First-principles data

Q: What does HSE06 give for Al on Si's site next to N on O's site in Si2N2O [Cmc21] (charge 0, spin 1, about C1 symmetry) (remark: such values missed their lab check; not corrected for spin contamination)?
A: The electron spin dipole-dipole part of the fine-structure parameter D is 43645 MHz and the absolute value of the rhombic ZFS parameter E (spin-spin part) is 183 MHz.